compound	space group	case	functional	volume [Å³ per atom]
lead zinc oxide PbZnO₂	R3̄m	-	LDA	14.9
lanthanum manganese germanide LaMn₂Ge₂	I4/mmm	-	GGA-PBE	18.3
indium gallium aluminum selenide InGaAl₂Se₆	R3	-	MACE-MPA-0 (machine-learned potential)	22.9
strontium titanium hafnium oxide SrTi₂HfO₆	R32	at p = 1.5 GPa	SevenNet-0 (machine-learned potential)	11.6
ScTaBi2Cl2	P2/m	-	r2SCAN+D3(BJ)	25.2
Ni₆Ge₂P	P6̄2m	biaxially strained by -1% in the (0001) plane	GGA-PBEsol	11.3
Zn₂Hg₂S₃Te	P3m1	-	GGA-PBE	25.7
cadmium zinc sulfide CdZn₅S₆	P3m1	-	PET-OMat-S (machine-learned potential)	21.1